DFT results

Crystal	Space group	Functional	Remark	Result
Zn0.9375Mg0.0625Se–Ge heterointerface, pseudomorphic on GaAs(110)	-	HSE06 with spin–orbit coupling	this method failed a lab check: barrier for electrons	conduction band offset (Ge relative to Zn0.9375Mg0.0625Se) -0.0495 eV
hexagonal Ti2InN(0001)/B1 MgO(100) stack	-	r²SCAN+rVV10	this method failed a lab check: work of separation	ideal work of separation (W_sep) 0.864 J/m2
Fd-3m YPt2(111) on P3121 AlPO4(0001)	-	r²SCAN+rVV10	-	minimum distance across the interface d_min 2.16 Å; interfacial dipole energy -2.17 eV
Au(110) contact to single-layer HfS2	-	r²SCAN+rVV10	-	unrelaxed work of adhesion 0.727 J/m2; interfacial spacing 2.42 Å; work function Φ of the contact 5.04 eV; vacuum level shift on adding the 2D layer 0.0532 eV
Zr4N3	C2/m	DFT (r2SCAN)	-	ρ_calc 6.97 g cm⁻³; E_compound − E_competing phases 1 meV per atom; E_coh 7.01 eV atom⁻¹; N(EF) 0.36 per eV per atom
bilayer with WSi2N4 on top of ZrSSe	-	r²SCAN+rVV10 with HSE06 band edges	this method failed a lab check: barrier for holes	valence band offset (ZrSSe relative to WSi2N4) -0.645 eV
Ca4N2S	Pnma	r²SCAN+rVV10	-	ρ_calc 2.85 g cm⁻³; E_compound − E_competing phases -44 meV per atom; E_coh 4.55 eV atom⁻¹
orthorhombic Ti3B4(001)/orthorhombic La4O4Se3(110) stack	-	r²SCAN+rVV10	-	minimum distance across the interface d_min 1.84 Å; interfacial dipole energy -0.116 eV
Pd(111) on a Mg2SiO4(100) substrate	-	r²SCAN+rVV10	-	interfacial separation 2.11 Å
Fm-3m NaCl(100) on Pbam Bi2Al4O9(001)	-	r²SCAN+rVV10	-	ideal work of separation (W_sep) 0.372 J/m2; minimum distance across the interface d_min 2.38 Å; interfacial dipole energy 0.168 eV
F-43m InSb(110) on P42/mnm MgF2(110)	-	r²SCAN+rVV10 with HSE06 band edges	-	valence band offset (InSb relative to MgF2) 6.42 eV; conduction band offset (InSb relative to MgF2) -3.12 eV
Pb(100) contact to single-layer WSSe (Se side down)	-	r²SCAN+rVV10	-	unrelaxed work of adhesion 0.343 J/m2; interfacial spacing 3.47 Å; work function Φ of the contact 3.94 eV; vacuum level shift on adding the 2D layer 0.844 eV
hexagonal Hf3Al3C5(0001)/tetragonal AgGaSe2(101) stack	-	r²SCAN+rVV10	-	minimum distance across the interface d_min 2.39 Å; interfacial dipole energy -1.91 eV
anti-Ruddlesden-Popper Na4OI2(001)/cubic InP(110) stack	-	r²SCAN+rVV10	-	ideal work of separation (W_sep) 0.194 J/m2; minimum distance across the interface d_min 3.28 Å; interfacial dipole energy -0.472 eV
Bi(0001) on a KBr(110) substrate	-	r²SCAN+rVV10	this method failed a lab check: a work of adhesion's change between two substrates	separation work 0.210 J/m2; work of adhesion Wad (at most 2γ_metal) 0.208 J/m2; contact angle θ 109 degrees
hexagonal PdTe(10-10)/orthorhombic Ca2SiO4(100) stack	-	r²SCAN+rVV10	-	minimum distance across the interface d_min 2.38 Å; interfacial dipole energy 1.54 eV
tetragonal Sn(110)/hexagonal LiPd(10-11) stack	-	r²SCAN+rVV10	-	ideal work of separation (W_sep) 1.88 J/m2; minimum distance across the interface d_min 2.61 Å; V_CPD 0.859 eV
body-centered cubic Li(110)/rhombohedral PtTe(0001) stack, coincidence cell 2	-	r²SCAN+rVV10	-	ideal work of separation (W_sep) 1.42 J/m2; minimum distance across the interface d_min 2.59 Å; V_CPD -1.47 eV
trigonal CuScS2(11-20) grown on hexagonal WSe2(0001)	-	r²SCAN+rVV10 with HSE06 band edges	-	valence band offset (CuScS2 relative to WSe2) -0.0728 eV; conduction band offset (CuScS2 relative to WSe2) 0.360 eV
bilayer with SrFI on top of PdS2	-	HSE06 with r²SCAN's spin-orbit shift	-	theoretical band gap of PdS2 2.21 eV; theoretical band gap of SrFI 5.42 eV
Ba2GeSe2Te2	P21/m	r²SCAN+rVV10	-	ρ_calc 5.34 g cm⁻³; E_compound − E_competing phases -10 meV per atom; E_coh 4.16 eV atom⁻¹
hexagonal perovskite Ba5Nb4O15(0001)/hexagonal GaN(11-20) stack	-	r²SCAN+rVV10	-	ideal work of separation (W_sep) 0.743 J/m2; minimum distance across the interface d_min 2.02 Å; interfacial dipole energy -2.65 eV
Ir(111) contact to single-layer PtSe2	-	r²SCAN+rVV10 with HSE06 band edges	this method failed a lab check: a barrier's change between two contacts, against spectra	n-type Schottky barrier height 1.14 eV; p-type Schottky barrier height 0.597 eV
face-centered cubic Au(111)/tetragonal Cu2HgGeS4(110) stack	-	r²SCAN+rVV10	-	minimum distance across the interface d_min 2.39 Å; interfacial dipole energy -0.356 eV
hexagonal Ti(10-10)/hexagonal MgTe(10-10) stack	-	r²SCAN+rVV10 with HSE06 band edges	this method failed a lab check: a barrier's change between two metals on one substrate	n-type Schottky barrier height 0.814 eV; p-type Schottky barrier height 2.30 eV
Ca2O8Pb3	R-3m	DFT (r2SCAN)	-	formation energy per atom -1.71 eV atom⁻¹
orthorhombic Ag2SiO3(001) grown on hexagonal CdS(11-20)	-	r²SCAN+rVV10 with HSE06 band edges	-	valence band offset (Ag2SiO3 relative to CdS) -0.140 eV; conduction band offset (Ag2SiO3 relative to CdS) -0.312 eV
NaCl-type LiI(100)/InSe(0001) [P-6m2] stack	-	r²SCAN+rVV10	-	ideal work of separation (W_sep) 0.189 J/m2; minimum distance across the interface d_min 3.75 Å; interfacial dipole energy -0.124 eV
rhombohedral CdCN2(01-12) grown on half-Heusler YNiSb(110)	-	r²SCAN+rVV10 with HSE06 band edges	-	valence band offset (CdCN2 relative to YNiSb) -2.06 eV; conduction band offset (CdCN2 relative to YNiSb) 1.14 eV
face-centered cubic Pt(100)/cubic MnO(100) stack	-	r²SCAN+rVV10 with HSE06 band edges	this method failed a lab check: a barrier's change between two metals on one substrate	n-type Schottky barrier height 1.21 eV; p-type Schottky barrier height 1.80 eV
orthorhombic perovskite BaTiO3(100)/tetragonal Cu2CdSiTe4(001) stack	-	r²SCAN+rVV10	-	ideal work of separation (W_sep) 0.614 J/m2; minimum distance across the interface d_min 1.93 Å; interfacial dipole energy -0.138 eV
monoclinic Nb2O5(001)/wurtzite-stannite Cu2MgSiS4(010) stack	-	r²SCAN+rVV10	-	ideal work of separation (W_sep) 0.485 J/m2; minimum distance across the interface d_min 2.00 Å; interfacial dipole energy 0.329 eV